crystal & space group & case & functional & surface formation energy [J m-2] \\
\hline
tetragonal BaPrAlTiO$_6$ & P4mm & (1 1 0) surface & DFT-r2SCAN & 1.31 \\